{"compound": "Cr4GaS8", "space_group": "F-43m, No. 216", "method": "DFT (r2SCAN)", "d_NN(Ga–S) [Å]": 2.29, "d_NN(Cr–S) [Å]": 2.34}
{"compound": "AuLaOSe", "space_group": "P2_1, No. 4", "method": "r2SCAN+rVV10", "d_NN(La–O) [Å]": 2.38, "d_NN(Au–Se) [Å]": 2.40}